DFT results

## CH3CH2C(O)CHCHCHCH/Mo(110) adsorption system
optB88-vdW//rev-vdW-DF2 results
remark: the same calculation in rev-vdW-DF2 missed its lab check
formation energy (against CH4(g), H2O(g) and H2(g)): 3.89 eV

## CC(O)CHCO/Rh(211) adsorption system
optB88-vdW//rev-vdW-DF2 results
remark: the same calculation in rev-vdW-DF2 missed its lab check
formation energy (against CH4(g), H2O(g) and H2(g)): 4.77 eV